According to PBE, barium aluminum tantalate (space group P4/mmm) (+3.6% shear strain between [100] and [001]) (remark: doubtful) has a m_e* of 0.43 m₀.
At the r2SCAN level, HfTiSnSiO8 (space group I-4m2) (at 16 GPa) shows a m_e* of 2.23 m₀.
At the mBJ level, Y2Se2Te (space group I-4m2) shows a m_e* of 0.31 m₀.
At the r2SCAN level, the potassium scandium silver oxide KScAg4O4 (space group I-4m2) (at 5 GPa) shows a m_e* of 0.38 m₀.
At the PBE level, Al3Y2BN6 (space group Cm) (at 6 GPa) shows a m_e* of 1.30 m₀.
At the r2SCAN level, KCNTe (space group Pbcm) shows a m_e* of 0.84 m₀.
According to optB88-vdW, TiHfPbCaO6 (space group Pm) (at 6 GPa) (remark: doubtful) has a m_e* of 1.01 m₀.
At the GFN1-xTB (tight binding) level, titanium dioxide-II (space group Pbcn) (+3% biaxial strain in the (010) plane) (remark: doubtful) shows a m_e* of 3.08 m₀. In experiments on unstrained TiO2 (anatase, I41/amd), the electron mass is 1 m_e (smallest effective mass, slightly oxygen-deficient).
At the GFN1-xTB (tight binding) level, ordered W0.25Mo0.75S2 (space group Imm2) (+1.2% biaxial strain in the (010) plane) (remark: doubtful: it relaxed to a cell whose proportions differ from the given one's by over 8%) shows a m_e* of 0.80 m₀.
At the PBEsol level, the lithium lead tantalum oxide Li2PbTa2O7 (space group I4/mmm) shows a m_e* of 0.44 m₀.
At the PBEsol level, WGePbO6 (space group P2) shows a m_e* of 1.39 m₀.
According to PBEsol, the lutetium scandium fluoride LuScF6 (space group P-3m1) (remark: doubtful) has a m_e* of 6.54 m₀.
According to PBE, the cerium titanium oxide Ce2TiO6 (space group P-3m1) has a m_e* of 3.70 m₀.
According to PBE, the indium scandium oxide InSc3O6 (space group Pm) (at 8 GPa) has a m_e* of 0.54 m₀.
According to PBE, SnMgGe2N4 (space group Cm) has a m_e* of 0.54 m₀.
According to rVV10, Ge2Sc2Te5 (space group P-3m1) (+1% uniaxial strain along [1-100]) (remark: doubtful) has a m_e* of 0.49 m₀.